Task: estimate the r2SCAN+rVV10 result for Li₂CdPuCl₈ (space group P2/m).
Answer: effective density of states in the valence band at 300 K 1.8e+20 cm⁻³, splitting between the top valence band and the next same-spin band 0.07 eV and absolute VBM↑–VBM↓ separation 0.24 eV

Q: What does DFT (r2SCAN) give for trigonal Cr₂S₃?
A: The effective density of states in the valence band at 300 K is 2.1e+20 cm⁻³, the splitting between the top valence band and the next same-spin band is 0.00 eV and the absolute VBM↑–VBM↓ separation is 0.05 eV.